First-principles data

When TiV5Sb2 (P-4m2) is calculated with HSE12s, the near-Fermi-level density of states (DOS, window half-width ≈ 0.4 eV) is 0.602 states/eV per atom.
When a neutral Co vacancy in Sc2Co2Si (P-1) (30-atom cell) is calculated with DFT (r2SCAN), the near-Fermi-level density of states (DOS, window half-width ≈ 0.4 eV) is 0.792 states/eV per atom.
We ran hybrid DFT (HSE06) on a neutral zinc monovacancy (V_{Zn}) in Ga4ZnMg5 (P4/mmm) (periodic cell with 40 atoms) and found that its near-Fermi-level density of states (DOS, window half-width ≈ 0.4 eV) is 0.316 states/eV per atom.
We ran DFT-PBEsol on Ni2La3N3Sb2 (I4/mmm) and found that its near-Fermi-level density of states (DOS, window half-width ≈ 0.4 eV) is 0.284 states/eV per atom.